Computed values

| compound | symmetry | case | functional | remark | result | measured |
|---|---|---|---|---|---|---|
| (1 1 0)-oriented IrNb2Pd surface | P4/mmm, tetragonal | 7.9 Å thick layer | LDA | - | N(E) within ~0.2 eV of EF 0.901 states/eV per atom | - |
| (10-11)-oriented Ca4Se3 surface | R-3m, rhombohedral | 10.6 Å thick layer | HSE06 | doubtful: it includes the strain energy of another functional's geometry | surface energy σ 0.92 J/m2 | - |
| PdAu4Ag3 | I4/mmm | - | HSE12s | - | computed band gap 0.00 eV | - |
| Bi2CsF7 | Cmmm, orthorhombic | - | HISS | - | computed band gap 5.43 eV | - |
| Al3As4Ga5Sb4 | Cm, monoclinic | Sn_Sb defect (site 1 of 4), 1 of 8 replaced | PBEsol | doubtful | net spin magnetisation per cell 0.488 μB; maximum atom-resolved spin moment 0.060 μB | - |
| AgIn2Ni | Imm2, orthorhombic | - | PBEsol | without LO-TO splitting | highest optical phonon frequency at Γ 237 cm-1 | - |
| (1 0 1)-oriented Cs2I4Te surface | I4/mmm, tetragonal | 6.4 Å thick layer | HISS | - | electron affinity 2.91 eV | - |
| Pd3Pt2Zn2 | C2/m, monoclinic | - | PBEsol | - | N(E) within ~0.2 eV of EF 0.638 states/eV per atom; GH 55.42 GPa; Young's modulus E in the Hill approximation 152.3 GPa; Poisson's ratio (Voigt–Reuss–Hill average) 0.374; polycrystalline longitudinal sound velocity 4.446 km s⁻¹; S-wave velocity of the polycrystalline material 1.993 km s⁻¹ | - |
| (0 1 0)-oriented AgBrH3N surface | P21/m, monoclinic | 8.9 Å thick layer | r²SCAN+D3(BJ)-ATM | - | surface energy σ 0.20 J/m2 | - |
| ordered Mg0.75Zn0.25O | C2/m, monoclinic | neutral V_Mg defect (site 3 of 3), relative to the pure elements, supercell of 32 atoms | r²SCAN | - | formation enthalpy 8.61 eV | - |
| In3SbSe2 | I4/mmm, tetragonal | neutral In_Sb defect, simulation box of 30 atoms | LDA | - | N(E) within ~0.4 eV of EF 0.330 states/eV per atom | - |
| Y8ZnTe4Se3 | R-3m | neutral Te vacancy (site 1 of 2), 32-atom cell, from the pure elements | optB88-vdW | doubtful: it includes the strain energy of another functional's geometry | formation enthalpy 4.15 eV | - |
| (1 0 0)-oriented NbO3Sr surface | Pnma, orthorhombic | 5.7 Å thick layer | r²SCAN | doubtful | N(E) within ~0.2 eV of EF 0.394 states/eV per atom | - |
| (0 1 0)-oriented Al2As4Ga3P surface | Cm, monoclinic | 8.0 Å thick layer | PBEsol | - | computed band gap 1.02 eV | - |
| (1 1 0)-oriented ordered Cd0.5Zn0.5Te surface | Pmc21, orthorhombic | 11.5 Å thick layer | PBEsol | - | IP 5.23 eV | - |
| Si5Sn | P3m1, trigonal | neutral Si_Sn defect (site 1 of 2), 36-site supercell, μ_Sn at the Sn-rich limit | PET-MAD-S 1.6 (machine-learned potential) | - | formation enthalpy -0.80 eV | - |
| (11-20)-oriented ordered Sn0.8Ge0.2Te surface | R-3m, rhombohedral | 8.8 Å thick layer | PET-MAD-S 1.6 (machine-learned potential) | - | surface energy σ 0.21 J/m2 | - |
| Rh5Ni4 | I4/mmm | (001) surface, 3.6 Å film | PBEsol | - | spin polarization P close to the Fermi level -33.81 %; maximum atom-resolved spin moment 0.763 μB | - |
| (0 1 0)-oriented diiron carbide surface | Pbcm, orthorhombic | 9.7 Å thick layer | PBEsol | - | work function 4.97 eV | - |
| (0 0 1)-oriented NiSi2V2 surface | C2/m, monoclinic | 22.8 Å thick layer | PBEsol | - | surface energy σ 2.74 J/m2 | - |
| As2GeIn7N6 | Pmm2, orthorhombic | distant dopant pair | PBEsol | doubtful | E(pair) − E(isolated defects) 0.104 eV | - |
| (1 1 0)-oriented Cu2Ti3 surface | I4/mmm, tetragonal | 8.7 Å thick layer | LDA | doubtful: it includes the strain energy of another functional's geometry | surface energy σ 1.98 J/m2 | - |
| Cu5Pt7 | Pmm2, orthorhombic | Co_Pt defect (site 5 of 5), doped with 7.14% cobalt | r²SCAN+rVV10 | - | N(E) within ~0.4 eV of EF 0.641 states/eV per atom; spin polarization P close to the Fermi level -8.90 %; net spin magnetisation per cell 2.771 μB; maximum atom-resolved spin moment 2.239 μB | - |
| MgO5SiV | Cc, monoclinic | neutral Si_V defect, simulation box of 32 atoms | r²SCAN | - | net spin magnetisation per cell 3 μB; maximum atom-resolved spin moment 0.831 μB | - |
| BaCaLa | P4/nmm | (100) surface, 3.9 Å film | HSE06 | doubtful: it includes the strain energy of another functional's geometry | surface energy σ 0.47 J/m2 | - |
| CsKMgPb | P21/m, monoclinic | Rb_Cs defect, doped with 25% rubidium | HSE06 | - | computed widest DOS gap near the Fermi level EF 0.243 eV; computed gap between the highest occupied and lowest unoccupied levels 0.243 eV | - |
| (1 0 1)-oriented Hf5Sb2Sn surface | I4/mcm, tetragonal | 12.5 Å thick layer | vdW-DF-C09 | - | N(E) within ~0.2 eV of EF 0.825 states/eV per atom | - |
| Sc6O5 | C2/m | neutral O vacancy (site 3 of 3), 33-atom cell | r²SCAN | - | N(E) within ~0.4 eV of EF 0.484 states/eV per atom | - |
| (1 1 0)-oriented Co2Fe3Rh surface | P4/mmm, tetragonal | 6.0 Å thick layer | r²SCAN | - | work function 4.87 eV | - |
| chalcopyrite cadmium silicon arsenide | - | Rh_Si defect, 1 of 8 replaced | HSE06 | doubtful | computed widest DOS gap near the Fermi level EF 0.348 eV; net spin magnetisation per cell 0.998 μB; maximum atom-resolved spin moment 0.422 μB | undoped CdSiAs2 (chalcopyrite, I-42d): band gap 1.51 eV |
| bixbyite lanthanum oxide | - | neutral V_La defect (site 2 of 2), 40-site supercell, μ_La at the La-rich limit | PBEsol | - | formation enthalpy 12.94 eV | - |
| beta-beryllium oxide | - | - | LC-ωPBE | - | computed widest DOS gap near the Fermi level EF 14.90 eV; computed gap between the highest occupied and lowest unoccupied levels 14.90 eV | BeO (P63mc): band gap 10.4 eV |